DFT results

Crystal  System  Functional  Remark  Adsorption energy for molecular (undissociated) adsorption, negative if favorable [eV]
clean (100) surface of TiN  MoO2Cl2 adsorbed on a full inhibitor layer of butyltrihydroxysilane (bound by Si(nBu)(OH)3 → SiC4H11O3* + ½ H2; 5.6 per nm²), 1.78 nm² cell  optB88-vdW//r²SCAN+rVV10  not checked against measurements  -0.46
Ru(0001) (clean surface)  tetrakis(tert-butoxo)hafnium adsorbed on a full inhibitor layer of trimethoxy(propyl)silane (bound by Si(nPr)(OMe)3 → SiC6H15O3* + ½ H2; 1.9 per nm²), 1.57 nm² cell  r²SCAN+rVV10  not checked against measurements  -1.01
a-Si3N4 with 4.3 NH2/nm² and 4.3 NH/nm²  bis(ethylbenzene)molybdenum adsorbed on a full inhibitor layer of acetic acid (bound by AcOH + NH2* → C2H3O2* + NH3; 4.3 per nm²), less one molecule per cell,, 1.16 nm² cell  optB88-vdW//r²SCAN+rVV10  not checked against measurements; one patch of a glass that a learned potential made; the slab has a lower form  -1.34
non-crystalline SiO2 with 4.1 surface OH groups per square nanometer  benzaldehyde adsorbed, 1.45 nm² cell  HSE06-D3(BJ)//r²SCAN+rVV10  not checked against measurements; one patch of a glass that a learned potential made; the slab has a lower form  -1.42